First-principles data

Within r²SCAN, WMo7N8 (Pmm2) is found to have an E_form of -0.49 eV atom⁻¹.
Within HSE, a neutral vacant tellurium site in a sheet of GaTe (simulation box of 36 atoms) (remark: doubtful) is found to have an ionization potential (IP) of 5.46 eV.
A thin (001)-oriented layer of CuAl5 (≈13-Å-thick layer, film plane {111} in the underlying cubic frame, outermost Al exchanged for Ga) was studied in DFT-LDA (remark: doubtful), where its electronic DOS in a window of about ±0.2 eV centered on the Fermi energy equals 0.343 states/eV per atom.
LiBiO3 (R-3) was studied in rSCAN, where its E_form equals -1.35 eV atom⁻¹.